First-principles data

HfZrSSe₂Te (P1, no. 1) was studied in vdW-DF3-opt2, where its energy of mixing ΔE_mix (reference states: Zr₂SSe₂Te and Hf₂SSe₂Te, both in space group Pm) equals 0.170 meV/atom.